## orthorhombic HfTi3 (Imm2, orthorhombic)
WC results
remark: doubtful: it includes the strain energy of another functional's geometry
enthalpy of mixing ΔH_mix with respect to pure P63/mmc hafnium and P63/mmc titanium: 35.26 meV per atom

## orthorhombic Hf3Ti (Imm2, orthorhombic)
PBE results
remark: doubtful: it includes the strain energy of another functional's geometry
enthalpy of mixing ΔH_mix with respect to pure P63/mmc hafnium and P63/mmc titanium: 29.41 meV per atom